Calculated properties

Formula  Space group  Method  Calculated E_g (HISS) [eV]  Calculated HISS minimum direct gap minus fundamental gap [eV]
SiC4N4H10  C2/c, #15  HISS  5.18  0.00